Calculated properties

With MACE-MPA-0 (machine-learned potential), we obtain for Cs2BaThS4 in P2/m a G_VRH of 17.17 GPa, a polycrystalline Young's modulus (Hill) of 43.72 GPa and a ν (Hill average) of 0.273.

Calculations on Sb incorporated on the Sn sublattice (Sb_Sn) in a sheet of SnO₂ (tin dioxide) (1-in-12 replacement) with DFT (PBEsol) (remark: doubtful) yield a total spin magnetic moment of the cell of 0.500 μ_B and a highest spin magnetic moment among all atomic sites of 0.069 μ_B.

With r2SCAN meta-GGA, we obtain for Sb incorporated on the Te sublattice (Sb_Te) (site 1 of 2) in ordered AgInSe₀.₅Te₁.₅ in C2 (1-in-12 replacement) a cell length a of 14.01 Å, a lattice parameter b of 6.441 Å, a c lattice constant of 6.382 Å, an average distance from the dopant site to its 4 nearest neighbors of 2.762 Å and a ΔV/V (per-atom volumes) of -0.300 %.

Calculations on Al incorporated on the Cu sublattice (Al_Cu) in low-temperature orthorhombic lanthanum cuprate (1-in-4 replacement) with r2SCAN+SOC yield an electronic DOS in a window of about ±0.4 eV centered on the Fermi energy of 0.088 states/eV per atom.

With mTASK, we obtain for Sr₃SeTe₂ in Immm a calculated energy gap of 3.58 eV.

Calculations on ReTaSi in P31m with DFT (PBEsol) yield an electronic DOS in a window of about ±0.4 eV centered on the Fermi energy of 0.548 states/eV per atom.

Calculations on Cu incorporated on the Ni sublattice (Cu_Ni) (next to 12 Al) in Al₈Ni₃ in C2/m (1-in-9 replacement) with r2SCAN meta-GGA yield a ΔE_sub of 0.82 eV.

With DFT (PBEsol), we obtain for Re incorporated on the Bi sublattice (Re_Bi) in Bi₂Ge₃O₉ in P6₃/m (1-in-4 replacement) a total spin magnetic moment of the cell of 2 μ_B.

Calculations on a thin (001)-oriented layer of Ni₆CoHf₂ (approximately 12 Å thick, indexed in the ordered unit cell, with Pd on the outermost Ni sites) with DFT (PBEsol) yield a calculated energy gap of 0.00 eV.

Calculations on Zr incorporated on the La sublattice (Zr_La) in Ga₃ZnAu₄La₂ in C222 (1-in-6 replacement) with r2SCAN+SOC (remark: doubtful: it includes the strain energy of another functional's geometry) yield a ΔE_sub of 2.13 eV.

With r2SCAN meta-GGA, we obtain for N incorporated on the Si sublattice (N_Si) (site 1 of 4) in ordered Ge₀.₇₅Si₀.₂₅ in P3m1 (1-in-12 replacement) a ΔE_sub of 2.26 eV.

Calculations on the (001) surface plane of Ga₂In₂IrSr in Pmma (14.5 Å thin film) with r2SCAN meta-GGA yield an electronic DOS in a window of about ±0.2 eV centered on the Fermi energy of 0.457 states/eV per atom.

With r2SCAN+D3(BJ), we obtain for B incorporated on the Sn sublattice (B_Sn) in 1T-tin disulfide (1-in-9 replacement) a total spin magnetic moment of the cell of 1 μ_B and a highest spin magnetic moment among all atomic sites of 0.261 μ_B.

With HSE06 hybrid DFT, we obtain for the (110) surface plane of GaIrGe₂ in Cmcm (10.7 Å thin film) (remark: doubtful: it includes the strain energy of another functional's geometry) a surface energy of 1.31 J/m^2.

With DFT (PBEsol), we obtain for a neutral missing Zr atom (v_Zr) in ZrSc₂MgO in P4/mmm (supercell size: 40 atoms) an electronic DOS in a window of about ±0.4 eV centered on the Fermi energy of 0.705 states/eV per atom.

Calculations on the (100) surface plane of Ag₄Mg₂Sr in I4/mmm (3.6 Å thin film) with DFT (PBEsol) yield a surface energy of 1.05 J/m^2.

Calculations on NiIrSi₄ in R-3m with r2SCAN meta-GGA yield a cell length a of 3.911 Å and a c lattice constant of 19.24 Å.

Calculations on CeN in Fm-3m with WC yield an electronic DOS in a window of about ±0.2 eV centered on the Fermi energy of 1.416 states/eV per atom and a mean carrier speed at the Fermi energy of 2.063 10⁵ m/s.

With DFT (PBEsol), we obtain for neutral Pd on the Zr site (Pd_Zr) (14-fold site) in Pd₄Zr₃P₄ in Immm (supercell size: 33 atoms) an electronic DOS in a window of about ±0.4 eV centered on the Fermi energy of 0.400 states/eV per atom.

With HSE06 hybrid DFT, we obtain for a neutral missing Ir atom (v_Ir) in ordered Hf₀.₅Ti₀.₅IrCoZn in P-4m2 (supercell size: 32 atoms, reference: pure elements) (remark: doubtful: it includes the strain energy of another functional's geometry) an E_form of 2.91 eV.

With DFT-LDA, we obtain for Si incorporated on the Ga sublattice (Si_Ga) (site 2 of 2) in ordered Ga₀.₃₇₅Al₀.₆₂₅P in Amm2 (1-in-6 replacement) (remark: doubtful: it includes the strain energy of another functional's geometry) a ΔE_sub of 1.16 eV.

Calculations on a thin (010)-oriented layer of BiRh₆Mg₅ (~13 Å slab cut parallel to the {110} planes of the cubic parent structure) with HSEsol yield an E_vac − EF of 4.31 eV.

Calculations on the (11-20) surface plane of Ag₃Au₂La₄ in P-3m1 (10.2 Å thin film) with r2SCAN+SOC yield an electronic DOS in a window of about ±0.2 eV centered on the Fermi energy of 0.924 states/eV per atom.

Calculations on the (110) surface plane of SnRh₂ in Pnma (10.0 Å thin film) with HSE06 hybrid DFT yield a calculated energy gap of 0.00 eV.